DFT results

When a (100)-oriented surface of InHg2CsSe4 (I222, no. 23) (t_film = 13.7 Å) is calculated with WC (remark: doubtful: it includes the strain energy of another functional's geometry), the surface energy γ is 0.33 J/m².
We ran PET-MAD-S 1.6 (machine-learned potential) on Bi2AuAg2K2Fr (C2/m, no. 12) and found that its speed of sound (shear waves, polycrystal) is 1.228 km s⁻¹ and its Debye characteristic temperature from elastic data is 124.6 K.
When a two-dimensional structure of YBr3 (R-3, no. 148) (number of layers: 3) is calculated with HSE06+D3(BJ), the IP is 8.25 eV.
We ran GGA-PBEsol on B on the C site (B_{C}) (site 3 of 3) in NbHf4C5 (R-3m, no. 166) (1 of 20 replaced) and found that its substitutional energy is 0.46 eV.
We ran LDA on Nb3Si2 (P4/mbm) and found that its density of electronic states g(E) within roughly 0.4 eV on either side of the Fermi level is 0.608 states/eV per atom.
We ran HSE on Sr on the Eu site (Sr_{Eu}) in Al4IrEuSi2 (P4/mmm, no. 123) (1 of 4 replaced) and found that its density of electronic states g(E) within roughly 0.4 eV on either side of the Fermi level is 0.198 states/eV per atom, its spin polarisation of the electronic states near the Fermi level is 5.02 %, its net spin magnetization integrated over the cell is 20.89 μB and its maximum atom-resolved spin moment is 6.933 μB.
We ran r²SCAN on the (100) surface of Fr2TaOCl5 (I4mm) (7.1 Å film) and found that its surface energy γ is 0.10 J/m².
We ran rev-vdW-DF2 on MgCaP2Te6 (R3, no. 146) and found that its orientationally averaged effective hole mass (harmonic average) is 0.756 m_e.